The reaction Al(PMe3)* + PMe3(g) → Al(PMe3)2* at a top Al atom (originally bonded to 3 F and 3 O) on fluorinated α-Al2O3(0001), with 10.2 F per nm² (in a rebuilt form of the surface, 1.37 nm² cell) was studied in ωB97M-V//r²SCAN+rVV10 (remark: not checked against measurements; a state may be metastable; the starting site has a lower form; the surface has many rebuilt forms, and lower ones may exist), where its ligand-uptake reaction energy equals -0.10 eV.
The reaction Al(hfac)* + F* + Hhfac(g) → Al(hfac)2* + HF(g) at the added Al atom (originally bonded to 5 F) on α-AlF3(01-12) with one added AlF3 unit (1.92 nm² cell) was studied in rev-vdW-DF2//r²SCAN+rVV10 (remark: not checked against measurements; a state may be metastable; crowded by its periodic images), where its ligand-uptake reaction energy equals -0.57 eV.